Simulation summary

| formula | symmetry | case | theory | remark | result |
|---|---|---|---|---|---|
| gas-phase dissociative ionization e⁻ + Hdmamp → (CH3)2NCH2C(CH3)2 + OH⁺ + 2 e⁻ | - | parent molecule: 1-dimethylamino-2-methyl-2-propanol | CCSD(T)//ωB97X-D3(BJ) | - | thermochemical threshold at 0 K 16.99 eV |
| ZrSiO4 | I41/amd | F on O's site next to a vacancy of O, charge -2, spin 1/2, about Cs symmetry | r2SCAN on HSE06 geometries | - | sum of F atomic spin populations 0.00 electrons; sum of O atomic spin populations 0.24 electrons; sum of Si atomic spin populations 0.19 electrons; sum of Zr atomic spin populations 0.57 electrons |
| hydroxyl-terminated monoclinic HfO$_{2}$($\bar{1}$11) with 2.3 terminal and 2.3 bridged OH per nm² | - | band of the Ru-O stretch of OH bonded to Hf and Ru (mixed with the bend of OH bonded to Hf and Ru; one mode per cell) at the reacting site after the step O-H* + Ru(EtCp)(dmpd) → O-Ru(EtCp)* + Hdmpd (dmpd = 2,4-dimethylpentadienyl), 1.3 nm² cell | rev-vdW-DF2 | the product may have lower forms | bond length averaged over the stretching bonds 2.095 Å |
| hexagonal gallium(III) nitride | - | Ca on the Ga site complexed with Sc on the Ga site, charge -1, atom: Sc with 4 N at 2.00 to 2.09 Å, part of the defect | DFT (r2SCAN) | - | ground-state Bader charge of Sc 1.85 e |
| Co on an interfacial Si site (coherent interface, C54 TiSi$_{2}$(001) / O-terminated α-quartz SiO$_{2}$(0001)) | - | substituting on the most compressed Si site, one solute atom per 0.59 nm², matched at 1:1 surface cells, rotated by 0.1°, SiO2 strained by -2.9% and -3.4%, with a the shortest axis and c the longest | DFT (r2SCAN) | not checked against measurements; an idealized interface, with no sites tried inside the SiO2 | bulk-to-segregation-site energy difference for the solute, substitutional in bulk TiSi$_{2}$ as reference (negative = exothermic segregation) -1.30 eV |
| Ru(PhEt)(chd) adsorbed on Ru(10-15) precovered with 1.2 PhEt per nm² | - | 1.69 nm² cell, PhEt: ethylbenzene, chd: 1,3-cyclohexadiene | RPBE//rev-vdW-DF2 | the same calculation in rev-vdW-DF2 missed its lab check on clean surfaces; an adsorbate's ring lies on the surface, and has nearly left its metal; a bond is so stretched that an adsorbate may be little more than its pieces; an adsorbed state may be short-lived | change in E$_{ads}$ with respect to the pristine surface (positive = less strongly bound) 0.85 eV |
| clean Ir(111) surface | - | surface Ir atom (bonded to 9 Ir, and to W of the adsorbate; 0.1 Å above the adsorbate-free surface's top heavy atom) beside the adsorbed product of the step WCl5 → WCl4* + Cl*, coverage 0.98 per nm² | r2SCAN+rVV10 | the product may have lower forms | min. Ir-Ir bond distance 2.68 Å; maximum Ir–Ir bond length 2.82 Å; distance from surface Ir to the bonded W atom of the adsorbate 2.34 Å |
| amorphous phase of In-Ga-Zn-O with 3:1:1 cation stoichiometry | - | In atom (neighbours O at 2.05, 2.07, 2.08, 2.13 and 2.24 Å; nearest metal Ga at 3.09 Å), defect-free, quenched sample 8 | r2SCAN ΔSCF | not checked against measurements; a learned potential made the glass | indium 3d core-level binding energy minus its mean value in the film without defects -0.04 eV |
| Mn at the Ru(0001)/O-terminated α-quartz SiO$_{2}$(0001) coincidence interface | - | one solute atom per 0.82 nm², matched at 13:4 surface cells, rotated by 13.9°, SiO2 strained by -0.9% and -0.9% | RPBE | the same calculation in r2SCAN missed its lab check; an idealized interface, with no sites tried inside the SiO2; the fracture surfaces are metastable; the bare oxygen-rich face may have a lower form | Δ(2γ_int) per solute atom in the Rice-Wang model, solute on the Ru fracture surface (negative = embrittling) 0.66 eV |
| [Pt(C$_{10}$H$_{12}$N$_{2}$O$_{8}$)]2− in water | - | square planar, singlet, ligand bound by 2 amine N and 2 carboxyl O; ligand, in any protonation state: ethylenediaminetetraacetate | ωB97M-V/SMD//B3LYP-D4 with 12 explicit outer waters | - | total IAO charge on the outer water molecules -0.69 e |
| F–Si(100)(2×1) with one Si–F bond per dimer atom | - | N atom (in C6H16NSi; bonded to 2 C and Si) of reacted SiH3(NiPr2) (split into C6H16FNSi (with F from the slab, with no bond to the surface) and H (on Si)), coverage 0.85 per nm² | PBEsol ΔSCF on r2SCAN+rVV10 geometries | its lab check passed, but had no case like this; other products may be lower | N 1s binding energy (referenced to the vacuum level of the adsorbate-free surface, calibrated to one measured line) 403.90 eV |
| Si dangling bond back-bonded to three Si atoms near the HfO$_{2}$/Si(001) interface | - | 0.7 Å into the Si from interface 2, the lower (001) face of Si against HfO2, total charge 0, reaction: Si• + H2S → Si-SH + H | DFT (r2SCAN) | one path at one site in one model; the released atom ends up bonded, not free; not checked against measurements | final-state energy relative to the isolated neutral dangling bond and gas-phase H$_{2}$S -0.57 eV |